Calculated properties

Formula	Symmetry	Case	Functional	Remark	Result
hydrolysis of the Ge-O bond of GeF3-OSi(OH)3 under acidic conditions with H3O⁺ in aqueous solution (cluster model of a silicate of Ge)	-	3 additional explicit water molecules, 1 M etchant, associative mechanism	ωB97M-V/C-PCM//B3LYP-D4	this method missed its lab check; in ωB97M-V/SMD it lies below a neighboring minimum, so is no barrier from that side	Gibbs free energy change at 25 °C from the isolated reactants to the third transition state (transfer of hydrogen) -5.1 kJ mol⁻¹
rutile TiO2	P42/mnm	Ni-on-Ti substitution (Ni_Ti), charge +2, spin 1, about Cs symmetry, nucleus: Ni with 6 O at 1.85 to 1.87 Å, part of the defect, 1.86 Å from the atom with the most spin	r²SCAN on HSE06 geometries	a lower, rearranged state exists; the ground state is unsure	N↑ − N↓ in the atom's Voronoi cell 0.033 electrons
reaction Ti(N(CH3)2)2Cl2* → Ti(N(CH3)2)2Cl* + Cl* on Al-terminated Al3Ti(110) precovered with 8.6 C per nm²	-	surface cell area 1.4 nm²	harmonic transition-state theory on rev-vdW-DF2	this method missed its lab check on clean surfaces' barriers; the layer has a lower arrangement that the search missed; the barrier may be too high, as the path starts above the reactants' lowest state; the surface itself rearranges; counts from the reactant's rearranged layer; may include a further rebuilding of the surface; the barrier may be too low, as DFT didn't follow the whole path	log10 of the reactive sticking coefficient at 300 °C, neglecting site blocking by the layer 0.0
one Pt adatom on the clean monoclinic ZrO2(-111) surface	-	-	HSE06+D3(BJ)//r²SCAN+rVV10	the same calculation in r2SCAN+rVV10 missed its lab check on metal adatoms; the adatom is metastable, as it's lower once it enters or rearranges the surface	adatom adsorption energy, E_ads = E(slab+atom) − E(slab) − E(atom) -3.008 eV
diamond-cubic Ge	Fd-3m	complex of an Al substitutional and a Li interstitial defect (Al_Ge–Li_i), most stable geometry for each charge state	HSE06 hybrid DFT	-	minimum principal component of the elastic dipole tensor for q = 0 (positive = expansive) 3.5 eV; intermediate eigenvalue of the elastic dipole tensor in charge state 0 (positive for lattice expansion) 3.5 eV; largest principal value of the elastic dipole tensor in charge state 0 (positive for lattice expansion) 5.0 eV
metal-ferroelectric-metal stack of (111)-oriented Pca2_1 Hf0.5Zr0.5O2 and Ir(111) electrodes at zero bias	-	6 cation planes thick, ordered alloy, fcc Ir strained to fit the film, abrupt single-domain model, polarization counted from cubic fluorite, with 1/2 O removed for each outermost cation at its top interface, polarized away from the top interface	TASK on r²SCAN+rVV10 geometries	not checked against measurements	out-of-plane electric field in the film (negative when opposite to the polarization) 2.2 MV/cm
a-InGaO (In:Ga = 1:1)	-	O atom (bonded to 2 In and 2 Ga; 2.99 Å from the defect) at an O vacancy with one H 3.0 Å away (charge +1; as H on metal; the missing O was bonded to 2 In and 2 Ga; the metals nearest to the vacant site are In at 2.2 Å, Ga at 2.4 Å, Ga at 2.4 Å, In at 2.8 Å and Ga at 3.4 Å)	LAK on r²SCAN geometries	such values missed their lab check; a learned potential made the glass	¹⁷O quadrupolar coupling constant C_Q 3.56 MHz
reaction Ru(chd)(CO)3* → Ru(CO)3* + chd* on Ru(10-15) precovered with 11.8 H per nm²	-	1.69 nm² cell, chd: 1,3-cyclohexadiene	harmonic transition-state theory on RPBE//rev-vdW-DF2	DFT didn't follow the whole path; may be too fast, as any rise to the separated fragments isn't counted	log10 of the reactive sticking coefficient at 300 °C, neglecting site blocking by the layer -20.0
reaction Rh(EtCp)(chd)* + H* → Rh(chd)* + EtCpH* on Rh(100)	-	EtCpH: 1-ethylcyclopentadiene, chd: 1,3-cyclohexadiene	rev-vdW-DF2	this method missed its lab check; the path may rise further; only an estimate, as no saddle converged	activation energy relative to the separately adsorbed reactants 0.23 eV
a-GaZnO (Ga:Zn = 1:2)	-	O atom (bonded to 1 Ga and 2 Zn; 3.44 Å from the defect) at interstitial H (charge -1; as H on metal; nearest metals Ga at 1.6 Å, Zn at 2.9 Å, Zn at 3.1 Å, Ga at 3.2 Å and Zn at 3.4 Å)	HSE06 on r²SCAN geometries	such values missed their lab check; a learned potential made the glass; usually not the lowest form at this charge	¹⁷O quadrupolar coupling constant C_Q 4.89 MHz
ZrSi2	Cmcm	one O atom captured by the Zr monovacancy, O adjacent to 2 Si	RPBE on rescaled r²SCAN geometries	not checked against measurements	binding energy of interstitial oxygen to the vacancy excluding ZPE (positive for attraction) 0.71 eV; energy released when the vacancy captures an interstitial O atom (positive if exothermic, with r²SCAN zero-point correction) 0.72 eV
rutile GeO2	P42/mnm	Hg on Ge's site, net spin 0 μB at charge +2 and 1 μB at charge +1	r2SCAN meta-GGA	a lower electronic state was found; one charge would lose its carrier to a band; the carrier changes its orbital on the way; such barriers missed their lab check, and real ones can be far lower	non-radiative hole-capture barrier by Marcus theory, starting from charge state +1 0.51 eV